First-principles data

[r²SCAN] AgCaF3 (Pnma, no. 62): density-of-states mass of conduction electrons = 0.55 m_0, electron effective density of states (Nc) at 300 K = 1e+19 cm^-3, splitting between the lowest and second-lowest conduction bands = 1.83 eV, hole effective mass = 9.8 m_0, effective hole mass for density of states calculations = 15 m_0, valence-band effective DOS at 300 K = 1.5e+21 cm^-3
[r²SCAN] Yb2Na2B2TeO10 (P21/c, no. 14): density-of-states mass of conduction electrons = 24 m_0, electron effective density of states (Nc) at 300 K = 2.9e+21 cm^-3, separation between the lowest conduction band and the next one of the same spin = 0.00 eV, effective hole mass for density of states calculations = 24 m_0, valence-band effective DOS at 300 K = 2.9e+21 cm^-3, energy offset ΔE to the next same-spin valence band = 0.00 eV
[r²SCAN] ScCuSrSeS2 (Cmcm, no. 63): density-of-states mass of conduction electrons = 1.1 m_0, electron effective density of states (Nc) at 300 K = 2.7e+19 cm^-3, splitting between the lowest and second-lowest conduction bands = 0.19 eV, hole effective mass = 0.77 m_0, effective hole mass for density of states calculations = 1.1 m_0, valence-band effective DOS at 300 K = 2.8e+19 cm^-3
[r2SCAN+rVV10] RhCsTe2 (R-3m, no. 166): density-of-states mass of conduction electrons = 0.93 m_0, electron effective density of states (Nc) at 300 K = 2.3e+19 cm^-3, splitting between the lowest and second-lowest conduction bands = 0.95 eV, hole effective mass = 1.0 m_0, effective hole mass for density of states calculations = 5.9 m_0, valence-band effective DOS at 300 K = 3.6e+20 cm^-3
[r²SCAN] Pr2Nb2O7Cl2 (C2/m): density-of-states mass of conduction electrons = 5.9 m_0, electron effective density of states (Nc) at 300 K = 3.6e+20 cm^-3, splitting between the lowest and second-lowest conduction bands = 0.23 eV, hole effective mass = 2.7 m_0, effective hole mass for density of states calculations = 5.4 m_0, valence-band effective DOS at 300 K = 3.1e+20 cm^-3
[r²SCAN] RbP3O8 (P-3): density-of-states mass of conduction electrons = 0.60 m_0, electron effective density of states (Nc) at 300 K = 1.2e+19 cm^-3, splitting between the lowest and second-lowest conduction bands = 1.94 eV, hole effective mass = 3.6 m_0, effective hole mass for density of states calculations = 5.2 m_0, valence-band effective DOS at 300 K = 3e+20 cm^-3
[r2SCAN+U] FeAgO2 (C2/c, no. 15): density-of-states mass of conduction electrons = 1.3 m_0, electron effective density of states (Nc) at 300 K = 3.6e+19 cm^-3, separation between the lowest conduction band and the next one of the same spin = 0.08 eV, hole effective mass = 2.0 m_0, effective hole mass for density of states calculations = 5.4 m_0, valence-band effective DOS at 300 K = 3.2e+20 cm^-3
[r²SCAN] CdAsO2F (P21/m): density-of-states mass of conduction electrons = 1.0 m_0, electron effective density of states (Nc) at 300 K = 2.5e+19 cm^-3, splitting between the lowest and second-lowest conduction bands = 2.24 eV, hole effective mass = 1.5 m_0, effective hole mass for density of states calculations = 1.9 m_0, valence-band effective DOS at 300 K = 6.4e+19 cm^-3